Calculated properties

According to PET-OMAD-S (machine-learned potential), AlAsGa2Sb2 (P3m1, no. 156) has a lowest ω_opt(Γ) (< 0 if imaginary) of 29.99 cm-1.
At the PET-MAD-S 1.6 (machine-learned potential) level, Al4PSb3 (P-4m2) shows a lowest ω_opt(Γ) (< 0 if imaginary) of 61.99 cm-1.
At the r²SCAN level, Li2MgO4Zr (I-4m2, no. 119) shows a lowest ω_opt(Γ) (< 0 if imaginary) of -80.57 cm-1, a direction-averaged optical dielectric constant of 3.716, a zero-frequency electronic refractive index (directional average) of 1.928 and a Δn (ne − no) of 0.032.
According to MACE-MPA-0 (machine-learned potential), InGa4Sb5 (I-4) has a lowest ω_opt(Γ) (< 0 if imaginary) of 63.59 cm-1.
At the GGA-PBEsol level, CsO (Immm) (+2% biaxial strain in the (100) plane, other dimensions held) shows a lowest ω_opt(Γ) (< 0 if imaginary) of 66.50 cm-1, a direction-averaged optical dielectric constant of 3.214 and a zero-frequency electronic refractive index (directional average) of 1.793.
According to PET-OMat-S (machine-learned potential), CdZnTe2 (R3m) has a lowest ω_opt(Γ) (< 0 if imaginary) of 32.66 cm-1.
At the SevenNet-l3i5 (machine-learned potential) level, InO3Sc (R32, no. 155) shows a lowest ω_opt(Γ) (< 0 if imaginary) of 148.7 cm-1.
At the PET-MAD-S 1.6+D3(BJ) (machine-learned potential) level, Pt3S2Se4 (C2/m, no. 12) (-2.4% (001) biaxial strain) shows a lowest ω_opt(Γ) (< 0 if imaginary) of 85.31 cm-1.
At the BLYP level, cubic rubidium cadmium fluoride (Pm-3m, no. 221) shows a lowest ω_opt(Γ) (< 0 if imaginary) of 14.41 cm-1.
At the MACE-MPA-0 (machine-learned potential) level, In2MgO6Ti (P4/mmm, no. 123) shows a lowest ω_opt(Γ) (< 0 if imaginary) of -205.5 cm-1.
According to GGA-PBEsol, BaMoSe4 (I41/a) has a lowest ω_opt(Γ) (< 0 if imaginary) of -29.87 cm-1.
According to GGA-PBE, a two-dimensional structure of SSb2SeTe has a lowest ω_opt(Γ) (< 0 if imaginary) of 41.29 cm-1.
According to rVV10, ottemannite tin sesquisulfide (Pnma, no. 62) has a lowest ω_opt(Γ) (< 0 if imaginary) of 29.85 cm-1.
At the PET-MAD-S 1.6+D3(BJ) (machine-learned potential) level, CrS2Se2W (P3m1, no. 156) (-2% (0001) biaxial strain) shows a lowest ω_opt(Γ) (< 0 if imaginary) of 22.38 cm-1.
According to GGA-PBEsol, Si2Tc2Th (I4/mmm, no. 139) (-1.6% (001) biaxial strain) has a lowest ω_opt(Γ) (< 0 if imaginary) of 101.3 cm-1.
According to MACE-MPA-0 (machine-learned potential), AgBrIK (R3m, no. 160) has a lowest ω_opt(Γ) (< 0 if imaginary) of 22.71 cm-1.
At the GGA-PBEsol level, ordered Hf0.5Zr0.5 (P-6m2, no. 187) (+2% biaxial strain parallel to (0001), zero out-of-plane strain) shows a lowest ω_opt(Γ) (< 0 if imaginary) of 83.66 cm-1.
According to DFT-LDA, ScGaAlInO6 (R3) (+1.5% uniaxial strain along [0001], other dimensions held) has a lowest ω_opt(Γ) (< 0 if imaginary) of 151.0 cm-1.
According to WC, C2ScZn3 (P6/mmm, no. 191) has a lowest ω_opt(Γ) (< 0 if imaginary) of -73.36 cm-1.
According to PET-OMAD-S (machine-learned potential), alpha′-Ag3In has a lowest ω_opt(Γ) (< 0 if imaginary) of 89.96 cm-1.
According to SevenNet-l3i5+D3(BJ) (machine-learned potential), tetradymite-type Sb2SeTe2 (R-3m) (+1% biaxial strain in the (0001) plane) has a lowest ω_opt(Γ) (< 0 if imaginary) of 42.82 cm-1.
At the DFT-LDA level, a two-dimensional structure of gallium telluride (GaTe) (isotropic in-plane strain of +1.6%) shows a lowest ω_opt(Γ) (< 0 if imaginary) of 42.78 cm-1.
At the PET-OMAD-S (machine-learned potential) level, Nb2Ru3Ta (P4/mmm, no. 123) shows a lowest ω_opt(Γ) (< 0 if imaginary) of 49.05 cm-1.
According to r²SCAN, ZrTaCN (P4/mmm) has a lowest ω_opt(Γ) (< 0 if imaginary) of 172.6 cm-1.